We ran DFT-PBEsol on Ag2Si (space group R-3m) and found that its bulk resistivity × MFP, basal plane is 12.99 10⁻¹⁶ Ω m², its ρλ product along [001] is 20.40 10⁻¹⁶ Ω m², its ν_VRH is 0.365, its longitudinal sound speed in the polycrystalline material is 4.340 km s⁻¹, its transverse wave speed cT in a polycrystalline solid is 2.002 km s⁻¹ and its Debye temperature derived from elastic moduli is 262.4 K.
When MoSi2-type Ti2Pd is calculated with DFT-PBEsol, the bulk resistivity × MFP, basal plane is 10.22 10⁻¹⁶ Ω m² and the ρλ product along [001] is 13.67 10⁻¹⁶ Ω m².
When NbAs (space group P-6m2) is calculated with DFT (LDA), the bulk resistivity × MFP, basal plane is 62.05 10⁻¹⁶ Ω m² and the ρλ product along [001] is 34.90 10⁻¹⁶ Ω m².
We ran rVV10 on bcc Na (-1.5% (111) biaxial strain) and found that its bulk resistivity × MFP, basal plane is 13.37 10⁻¹⁶ Ω m², its ρλ product along [001] is 13.39 10⁻¹⁶ Ω m² and its average in-plane normal stress (+ tensile, − compressive) is -0.219 GPa.
When TaNbWCu (space group P4mm) is calculated with DFT-r2SCAN, the bulk resistivity × MFP, basal plane is 9.347 10⁻¹⁶ Ω m² and the ρλ product along [001] is 8.233 10⁻¹⁶ Ω m².
We ran DFT-PBEsol on YRh2Zn3 (space group P6/mmm) and found that its bulk resistivity × MFP, basal plane is 14.64 10⁻¹⁶ Ω m², its ρλ product along [001] is 8.930 10⁻¹⁶ Ω m², its ν_VRH is 0.331, its longitudinal sound speed in the polycrystalline material is 4.923 km s⁻¹, its transverse wave speed cT in a polycrystalline solid is 2.473 km s⁻¹ and its Debye temperature derived from elastic moduli is 326.5 K.
We ran DFT-r2SCAN on HfNbCN (space group R3m) and found that its bulk resistivity × MFP, basal plane is 7.663 10⁻¹⁶ Ω m² and its ρλ product along [001] is 15.06 10⁻¹⁶ Ω m².
We ran DFT-PBEsol on CuAg (space group P-6m2) (using the PdAg cell parameters) and found that its bulk resistivity × MFP, basal plane is 7.484 10⁻¹⁶ Ω m² and its ρλ product along [001] is 8.914 10⁻¹⁶ Ω m².
When LaAg2 (space group I4/mmm) is calculated with DFT-r2SCAN, the bulk resistivity × MFP, basal plane is 13.54 10⁻¹⁶ Ω m² and the ρλ product along [001] is 15.57 10⁻¹⁶ Ω m².
When Ta3In (space group P4/mmm) (uniaxially strained by +0.8% along [001]) is calculated with DFT-r2SCAN, the bulk resistivity × MFP, basal plane is 13.52 10⁻¹⁶ Ω m², the ρλ product along [001] is 29.12 10⁻¹⁶ Ω m², the strain energy is 0.515 meV atom⁻¹ and the σ (uniaxial, tension positive) is 1.171 GPa.
When Zr2CO (space group R-3m) (+1% uniaxial strain along [0001], other dimensions held) is calculated with DFT-r2SCAN, the bulk resistivity × MFP, basal plane is 9.720 10⁻¹⁶ Ω m², the ρλ product along [001] is 29.98 10⁻¹⁶ Ω m², the strain energy is 1.304 meV atom⁻¹ and the σ (uniaxial, tension positive) is 3.267 GPa.
When MoRh2Zn (space group I4/mmm) (on the lattice of TaRh2Zn) is calculated with DFT-r2SCAN, the bulk resistivity × MFP, basal plane is 13.86 10⁻¹⁶ Ω m² and the ρλ product along [001] is 7.129 10⁻¹⁶ Ω m².